ωB97X-D3(BJ) run on gas-phase ligand-exchange TS for ZrH2Cl2 + SiH4 → ZrH3Cl + SiH3Cl, singlet PES finished: breaking zirconium–chlorine bond distance = 2.57 Å, bond order (Mayer) of the Zr–Cl bond undergoing cleavage = 0.51, breaking silicon–hydrogen bond distance = 1.65 Å, bond order (Mayer) of the Si–H bond undergoing cleavage = 0.52, Zr···H separation in the nascent bond = 1.96 Å, Mayer bond index for the forming Zr-H bond = 0.40
ωB97X-D3(BJ) run on the reactant complex of the gas-phase protolysis Zr(OH)2Cl2 + H2O → Zr(OH)3Cl + HCl, singlet finished: zirconium–chlorine distance for the bond that the reaction cleaves = 2.41 Å, bond order (Mayer) of the Zr–Cl bond broken on going from reactants to products = 0.88, hydrogen–oxygen distance for the bond that the reaction cleaves = 0.97 Å, bond order (Mayer) of the H–O bond broken on going from reactants to products = 0.95, r_Zr–O (bond formed during the reaction) = 2.38 Å, Mayer bond index of the Zr-O bond that the reaction creates = 0.30